Calculated properties

Ba2LaTaO6 in #148, Ir atom occupying a Ta lattice site, 1 in 4 by GW (G₀W₀@HSE06) => calculated max. energy gap near E_F 2.255 eV, calculated HOMO-LUMO energy gap ΔE_HL 1.771 eV
Ti3Pd5 in #123 by GGA-PBEsol => density of electronic states g(E) within roughly 0.4 eV on either side of the Fermi level 0.772 states/eV per atom
Fe3Co3PdNi9 in #6, Au atom occupying a Co lattice site (next to 1 Co, 2 Fe, 7 Ni and 2 Pd), 1 in 6 by r²SCAN => density of electronic states g(E) within roughly 0.4 eV on either side of the Fermi level 0.782 states/eV per atom, spin polarisation in the vicinity of the Fermi level -66.02 %, total spin moment m_s of the cell 40.35 Bohr magnetons, largest local magnetic moment (spin contribution) 3.146 Bohr magnetons
Pd3AuBi6Sb2 in #148, Hg atom occupying an Au lattice site, 1 in 4 by optB88-vdW (remark: doubtful: it includes the strain energy of another functional's geometry) => energy of substitution 0.68 eV